According to r²SCAN+rVV10, Sc-doped polar orthorhombic Hf0.5Zr0.5O2 (Pca2₁) with Sc on 12.5% of cation sites and charge-compensating vacancies on 3.12% of O sites (ε_xx = ε_yy = +2% referred to the polar phase's (111) plane, this phase's own lowest-energy orientation, one SQS realization, Hf14Zr14Sc4O62) (remark: the best-oriented polar phase is strongly distorted) has an effective coordination number of Sc of 5.9, a mean bond length of Sc of 2.138 Å, an effective coordination number of Hf of 6.5, a mean bond length of Hf of 2.131 Å, an effective coordination number of Zr of 6.4 and a mean bond length of Zr of 2.146 Å.

According to r²SCAN+rVV10, Sc-doped monoclinic ZrO2 (P21/c) with Sc on 12.5% of cation sites and charge-compensating vacancies on 3.12% of O sites (ε_xx = ε_yy = +2% referred to the polar phase's (001) plane, this phase's own lowest-energy orientation, one SQS realization, Zr28Sc4O62) has an effective coordination number of Sc of 6.1, a mean bond length of Sc of 2.122 Å, an effective coordination number of Zr of 6.5, a mean bond length of Zr of 2.134 Å, an effective coordination number of O of 3.4 and a mean bond length of O of 2.134 Å.